Calculated properties

rev-vdW-DF2 predicts that the band of the Hf-O stretch of OH bonded to Hf (mixed with the motion of the slab's own bonds; the highest in wavenumber of 3 such; one mode per cell) at the reacting site before the step Hf-O-H* + InMe3 → Hf-O-InMe2* + CH4 (earlier: HfCl4 binds at O-H and loses Cl as HCl, then H2O replaces the grafted group's Cl with OH, releasing HCl (three times)) on α-cristobalite SiO2(101) slab bearing 4.9 single silanols (≡Si-OH) per square nanometer of surface (in-plane cell area of 1.6 nm²) (remark: not checked against measurements; less sure, as it couples to atoms that were held) has an infrared intensity (per cell, field normal to the surface) of 90 km/mol.

DFT-PBEsol predicts that the band of the Mo-O stretch of O bonded to Mo and Si (mixed with the Si-O stretch of O bonded to Mo and Si; bend of OH bonded to Si; one mode per cell) at the reacting site after the step O-H* + MoO2Cl2 → O-MoO2Cl* + HCl on Si(111), with one OH on each top Si atom (1.2 nm² cell) (remark: not checked against measurements; an idealized termination; the product may have lower forms) has an infrared intensity (per cell, field normal to the surface) of 120 km/mol.

r2SCAN+rVV10 predicts that the band of the antisymmetric N-H stretch of NH2 bonded to Si (2 modes per cell) at the reacting site after the step N-H* + HfCl4 → N-HfCl3* + HCl on (10-10)-oriented β-Si3N4 with 4.5 NH2 and 4.5 NH surface species per nm² (in-plane cell area of 1.3 nm²) (remark: not checked against measurements; the product may have lower forms) has an infrared intensity (per cell, field normal to the surface) of 0.0 km/mol.

rev-vdW-DF2 predicts that the band of the Al-O stretch of O bonded to Al, Ga and In (mixed with the Ga-O stretch of O bonded to Al, Ga and In; the higher in wavenumber of 2 such; one mode per cell) at the reacting site after the step O-H* + O-AlMe2* → (O)2AlMe* + CH4 (earlier: AlMe3 monomer binds at O-H and loses Me as CH4) on amorphous InGaZnO4 surface model (OH coverage = 6.9 nm⁻²) (in-plane cell area of 1.2 nm²) (remark: not checked against measurements; one small patch, and a learned potential made the glass; the product may have lower forms) has an infrared intensity (per cell, field normal to the surface) of 40 km/mol.